When an In atom (bonded to 5 O; to 6 O without the defect; 2.60 Å from the defect) at an O vacancy (charge 0; the missing O was bonded to 4 In; nearest metals In at 1.6 Å, In at 2.2 Å, In at 2.2 Å, In at 2.6 Å and In at 3.6 Å) in a-InGaO (In:Ga = 2:1) is calculated with r²SCAN (remark: not checked against measurements; a learned potential made the glass; with the core hole its sign may differ), the initial-state In 1s binding-energy shift (relative to its element's mean in the defect-free film) is 0.54 eV and the initial-state In 1s binding-energy shift (relative to the same atom without the defect) is 0.21 eV. When an In atom (neighbours O at 2.10, 2.10 and 2.12 Å; H at 1.87 and 1.89 Å; nearest metal In at 3.15 Å; 1.7 Å from the defect) at an O vacancy holding two H (charge 0; as two H on metals; the missing O was bonded to 4 In; nearest metals In at 1.7 Å, In at 2.4 Å, In at 2.4 Å, In at 2.8 Å and Zn at 3.7 Å) in amorphous In-Zn oxide (In:Zn = 2:1) is calculated with r²SCAN (remark: not checked against measurements; a learned potential made the glass; includes a lasting rearrangement of the glass; with the core hole its sign may differ), the initial-state In 1s binding-energy shift (relative to its element's mean in the defect-free film) is 0.51 eV and the initial-state In 1s binding-energy shift (relative to the same atom without the defect) is 0.75 eV. We ran r²SCAN on an In atom (bonded to 6 O; 3.66 Å from the defect) at interstitial H (charge -1; as H on metal; nearest metals In at 1.7 Å, In at 3.1 Å, In at 3.1 Å, In at 3.2 Å and In at 3.5 Å) in non-crystalline In2O3 (remark: not checked against measurements; a learned potential made the glass; usually not the lowest form at this charge; includes a lasting rearrangement of the glass; without the cell's charged background, about 0.2 eV higher per unit of positive charge; with the core hole its sign may differ) and found that its initial-state In 1s binding-energy shift (relative to its element's mean in the defect-free film) is 0.12 eV and its initial-state In 1s binding-energy shift (relative to the same atom without the defect) is 0.08 eV. We ran r²SCAN on an In atom (bonded to 4 O; to 5 O without the defect; 2.32 Å from the defect) at an O vacancy (charge 0; the missing O was bonded to 4 In; nearest metals In at 1.8 Å, In at 1.9 Å, In at 2.3 Å, In at 2.8 Å and Zn at 3.8 Å) in amorphous indium gallium zinc oxide with an atomic ratio of In:Ga:Zn = 3:1:1 (remark: not checked against measurements; a learned potential made the glass; the structure isn't a minimum in HSE06; includes a lasting rearrangement of the glass; with the core hole its sign may differ) and found that its initial-state In 1s binding-energy shift (relative to its element's mean in the defect-free film) is 0.24 eV and its initial-state In 1s binding-energy shift (relative to the same atom without the defect) is -0.07 eV.